Calculated properties

amorphous InGaZnO_x (In/Ga/Zn molar ratio 1/1/2), O atom (bonded to 2 In and 2 Zn; 2.79 Å from the defect) at an O vacancy (charge 0; the missing O was bonded to 1 In, 1 Ga and 2 Zn; nearest metals Ga at 1.6 Å, In at 1.6 Å, Zn at 2.7 Å, Zn at 2.9 Å and Ga at 3.1 Å)
functional: LAK on r²SCAN geometries
remark: such values missed their lab check; a learned potential made the glass
NQCC C_Q for ¹⁷O: 1.63 MHz

amorphous Ga-Zn oxide (Ga:Zn = 1:1), Ga atom (bonded to 4 O; 3.64 Å from the defect) at an O vacancy with one H 4.0 Å away (charge -1; as H on metal; the missing O was bonded to 2 Ga and 2 Zn; the metals nearest to the vacant site are Ga at 1.3 Å, Zn at 1.8 Å, Zn at 2.1 Å, Zn at 3.2 Å and Zn at 3.4 Å)
functional: r²SCAN
remark: such values missed their lab check; a learned potential made the glass; metals trap two of the electrons
gallium-71 quadrupolar coupling C_Q: -16.9 MHz
electric field gradient asymmetry parameter: 0.86

Si₃H₈* → SiH₃SiHSiH₃* + H* on the Si-terminated TaSi₂(101̄2) surface with 7.9 CH₃/nm² preadsorbed, supercell area of 1.53 nm²
functional: harmonic transition-state theory on r²SCAN+rVV10//rev-vdW-DF2
remark: the same calculation in rev-vdW-DF2 missed its lab check on clean surfaces' barriers; the layer has a lower arrangement that the search missed; the saddle has no imaginary mode on a rigid slab; the surface itself rearranges; counts from the reactant's rearranged layer; the top may be too high, as its layer is in a higher form than the reactant's; any barrier to entering the layer is left out; the saddle is mainly another motion than the bond's breaking; further bonds break past the saddle
common logarithm of the reaction probability per surface collision from the gas phase at 300 °C, layer blocking not included: -18.1

gas-phase dissociative ionization e⁻ + GaCl2(NMe2) → GaCl2 + NMe2⁺ (rearranged) + 2 e⁻
functional: ωB97M-V//ωB97X-D3(BJ)
remark: not checked against measurements
E_th (thermochemical, 0 K): 8.89 eV

silicon, silicon self-interstitial neighboring bismuth on a lattice site, lowest-energy structure taken separately for each charge
functional: DD-r²SCAN
transition level ε(+1/0) measured from the VBM: 0.59 eV
∂(ε(+1/0) − E_VBM)/∂P: 8 meV/GPa
shift per unit pressure of the (+1/0) trap depth measured from the conduction band edge, E_C − E_T: -25 meV/GPa

decomposition of HCl* to Cl* and H* on the (011) surface of PtSi indexed with b < a < c, Si-terminated and precovered with 7.6 Pt per nm², supercell area of 1.58 nm²
functional: r²SCAN+rVV10//rev-vdW-DF2
remark: the same calculation in rev-vdW-DF2 missed its lab check on clean surfaces' barriers; an adsorbed state may be short-lived; the layer has a lower arrangement that the search missed; the saddle has no imaginary mode on a rigid slab
activation energy from the adsorbed reactant: 0.10 eV

HfB2 (P6/mmm), H trapped at a vacancy of B, H next to 1 B
functional: r²SCAN
remark: not checked against measurements
ZPE-uncorrected E_bind(H_i–vacancy) with attraction taken as positive: 1.93 eV
interstitial H–vacancy binding energy including zero-point energy (positive = attractive): 2.01 eV

cubic yttria, aluminum dopant on an yttrium site, charge 0, C2 symmetry, local vibrational mode: the only one found about its light atoms, mostly of atoms other than the defect's Al
functional: PBEsol at r²SCAN's lattice
remark: its lab check passed, but had no case like this; may lie within the host's longitudinal optical band
harmonic vibrational frequency: 606 cm^-1

a Si vacancy near the interface of Al2O3 on Si(001), 4.6 Å into the Si from interface 2, the lower (001) face of Si against Al2O3, at a site bonded to 4 Si
functional: HISS
remark: one site in one model; the same calculation in HSE06 missed its lab check
thermodynamic transition level ε(+1/0) relative to the Si valence band maximum: 0.30 eV

scandium trialuminide (Pm3̄m, cubic), vacancy-mediated antimony diffusion, on the Al sublattice, in a pair with one Al vacancy
functional: r²SCAN
net Bader charge of the Sb atom in the transition state: -1.54 e
μ(Sb) at the transition state: 0 Bohr magnetons
relaxation volume ΔV_rel at the transition state: 10.1 Å^3
closest Sb-Sc contact in the saddle-point configuration: 2.87 Å
closest Sb-Al contact in the saddle-point configuration: 2.95 Å

HF₂⁻/NH₄⁺ etching of the Si-H bond of the SiH₂(GeH₃)-H cluster (model for SiGe) in water, with 3 extra water molecules treated explicitly, 1 mol L⁻¹ preassembled etchant, via an associative pathway
functional: B3LYP-D4/C-PCM
remark: this method missed its lab check
free energy rise between the two structures that determine the ωB97M-V barrier (25 °C): 92.0 kJ/mol

one Ru atom occupying the Al lattice site 2.1 Å below the Al/Ru-terminated (110) face of RuAl
functional: rev-vdW-DF2
remark: this method missed its lab check on pure metals; magnetic, but relaxed without spin
Ru_Al defect formation energy with chemical potentials from solid Ru and solid Al: 2.17 eV

H migration toward the Al-terminated (100) face of NiAl from below, H overlayer of areal density 10.6 nm⁻² (7 atoms per cell), most weakly held atom rising from its optimal site 2.15 to 4.3 Å beneath the surface to its optimal site no more than 2.15 Å beneath it, remainder left adsorbed
functional: r²SCAN+rVV10 on rescaled rev-vdW-DF2 geometries
remark: not checked against measurements
overall activation energy (no ZPE): 0.58 eV

tetragonal BTO, niobium dopant on a barium site
functional: r²SCAN
remark: the perfect host is probably unstable at 0 K
niobium Bader net charge at a total defect charge of +3: 2.78 e

monoclinic ZrO2 (P21/c), Al on Zr's site next to Hf on Zr's site, charge 0, spin 1/2, about C1 symmetry, nucleus: O with 1 Al at 2.11 Å and 2 Zr at 2.32 to 2.33 Å, with the most spin
functional: HSE
remark: a lower, rearranged state exists
¹⁷O A-tensor eigenvalue of smallest magnitude: 79.9 MHz
principal component of A(¹⁷O) with the second-largest magnitude: 80.9 MHz
¹⁷O HFC principal value A_ii (greatest in magnitude): -308 MHz
core-polarization contribution to the ¹⁷O isotropic hyperfine coupling constant: 111 MHz

bare TiN(100), F atom (bonded to Ti, and to Ti of the surface; one of 4 alike) of intact adsorbed TiF4, coverage 0.86 per nm²
functional: r²SCAN on r²SCAN+rVV10 geometries
net Bader charge of the fluorine atom in the ground state: -0.75 e
Bader atomic charge q(F) in the core-hole final state, hole charge counted: -0.03 e
number of electrons gained by the adsorbate on core-hole formation from Bader analysis, which overestimates the charge transfer: 0.54

alpha-quartz SiO2 (P3221), F on O's site next to S on O's site, charge 0, spin 1/2, about C1 symmetry, nucleus: S with 2 Si at 2.07 to 2.11 Å, part of the defect, 2.11 Å from the atom with the most spin
functional: HSE
remark: this charge is never the stable one; the isotropic part lacks core polarization
sulfur-33 hyperfine interaction principal value closest to zero: -5.21 MHz
sulfur-33 hyperfine interaction principal value of second-largest magnitude: -5.68 MHz
³³S principal hyperfine coupling constant of largest magnitude: 42.4 MHz

near-interface W vacancy in the amorphous HfO₂/monolayer WSe₂ stack, z = 3.2 Å into the ML WSe₂ from interface 2, site with 6 Se nearest neighbours
functional: HSE06+D3(BJ)
remark: one site in one model; the carrier is trapped on other atoms nearby; a broken-symmetry spin state; this method missed its lab check
effective U for charge state -1: 0.46 eV

breakdown of CHCHCH already adsorbed on iridium (100) into C₂H₂* and CH*
functional: harmonic transition-state theory on rev-vdW-DF2
remark: this method missed its lab check on barriers
log10 of the forward rate constant in s⁻¹ at 200 °C: 3.3
log10 of the forward rate constant in s⁻¹ at 300 °C: 5.0
log10 of the forward rate constant in s⁻¹ at 400 °C: 6.2
log10 of the reverse reaction rate per site in s⁻¹ at unit coverages and 300 °C: -1.4

amorphous InGaZnO_x (In/Ga/Zn molar ratio 1/3/6), O atom (bonded to 2 Ga and 1 Zn; 3.04 Å from the defect) (the lower in coupling of 2 such) at an O vacancy (charge 0; the missing O was bonded to 1 Ga and 3 Zn; nearest metals Zn at 1.5 Å, Ga at 1.6 Å, Zn at 2.0 Å, Zn at 2.7 Å and Zn at 3.5 Å)
functional: HSE06 on r²SCAN geometries
remark: such values missed their lab check; a learned potential made the glass
NQCC C_Q for ¹⁷O: 5.65 MHz

initially bare α-Al2O3(1-102), after replacing 12.3 O per nm² by S, 1.22 nm² supercell
functional: r²SCAN+rVV10
remark: a rebuilt layer, which a real surface needn't reach
E_VBM − E_vac for the upper half of the slab: -6.58 eV
CBM of the slab's upper half vs. vacuum: -3.32 eV

beta-gallium(III) oxide, oxygen vacancy neighboring a calcium dopant on a gallium site, Ga site with 4 O neighbours at a mean 1.84 Å and O site with 3 Ga neighbours at a mean 1.91 Å, magnetic moment 2 μ_B at q = +3 and 1 μ_B at q = +2
functional: DD-r²SCAN
remark: from an extrapolated curve; such barriers missed their lab check, and real ones can be far lower
classical activation energy for electron capture at charge +3, from the CC diagram: 1.34 eV

R-type 2L-MoS₂ in a sliding-induced stacking transition from AbA BcB to AbA CaC, in-plane lattice strained +1% along both axes, site letters run upward, cations lowercase and anions uppercase
functional: rev-vdW-DF2
remark: not checked against measurements
critical shear stress for interlayer sliding: 525 MPa

amorphous InGaZnO_x (In/Ga/Zn molar ratio 3/1/2), O atom (neighbours In at 2.08 Å (which has 5 O), In at 2.11 Å (4 O), In at 2.15 Å (5 O); 2.4 Å from the defect) at an O vacancy (charge 0; the missing O was bonded to 4 In; nearest metals In at 1.7 Å, In at 2.1 Å, In at 2.2 Å, In at 2.4 Å and Ga at 3.4 Å)
functional: LAK with a full core hole on r²SCAN geometries
remark: such values missed their lab check; a learned potential made the glass; includes a lasting rearrangement of the glass
O K-edge absorption onset shift relative to the same atom without the defect: -1.42 eV
shift in the center of gravity of the O K-edge absorption relative to the same atom without the defect: 0.00 eV